First-principles data

monoclinic tin bismuth selenide SnBiSe3 (P2_1/m) by PET-OMat-S (machine-learned potential) → ΔEf -0.34 eV per atom
tetragonal Ti-Pt compound Ti2Pt (I4/mmm), neutral O_i, 27-atom host supercell by SOGGA → density of states N(E) averaged over approximately EF ± 0.4 eV 0.732 states/eV per atom
rhombohedral vanadium ruthenium cobalt silicide VRuCoSi3 (R3m), neutral H_i, 24-site supercell, all Δμ = 0 relative to the elemental phases by PET-OMat-S (machine-learned potential) → defect formation energy 0.26 eV
orthorhombic Mg-Cd-Y-Cu compound MgCd2Y3Cu3 (Amm2) by PET-MAD-S 1.6 (machine-learned potential) → K0 63 GPa